DFT results

Crystal	Space group	System	Method	Remark	Electron band mass [m_0]	measured
MgAl2O4	R3m, #160	uniaxially strained by -1.2% along [11-20]	DFT-HSE06	-	0.42	-
Kr	P6_3/mmc, #194	-	vdW-DF3-opt2	-	0.45	Kr (solid, Fm-3m): electron mass = 0.5 m_e (from Wannier series of methyl iodide impurity, impurity absorption spectra)
YOI	R-3m	+2.4% biaxial strain in the (0001) plane	r2SCAN+D3(BJ)	-	1.27	-
Sr3NiNb2O9	P-3m1, #164	-	optB88-vdW	doubtful	0.99	-
SnH3BCl5NSi	P2_1/m, #11	-	r2SCAN+rVV10	-	2.17	-
Hf2SnSSe5	P3m1	-	DFT (LDA)	doubtful: the gap is so narrow that the bands may be inverted	0.41	-
C7H4I2Se	P21/m	on the lattice of C7H4Br2Se	PBEsol+D3(BJ)	doubtful	1.53	-
RhTeBr	C2/m, #12	-	r2SCAN+D3(BJ)	doubtful	0.40	-
Ge4SeTe3	Pm	+1.6% uniaxial strain along [100]	DFT (LDA)	doubtful: the gap is so narrow that the bands may be inverted	0.35	-
MgSnH6	P312, #149	-	DFT-r2SCAN	-	0.27	-
Bi2GeO5	Cmc2_1, #36	+2% (100) biaxial strain	DFT-r2SCAN	-	0.52	-
CO2	Pa-3	-	SCAN+rVV10	-	0.70	-
M'-LuTaO4	P2/c, #13	-	DFT-PBEsol	-	1.85	-
Ca2AlTaO6	Fm-3m	-	DFT-r2SCAN	-	0.79	-
SiSn	F-43m, #216	(111) plane strained biaxially by +1.5%, remaining dimensions unchanged	DFT-HSE06	-	0.14	-
K3Li2Nb5O15	P4/mbm	+3% biaxial strain in the (110) plane	DFT-PBEsol	-	0.50	-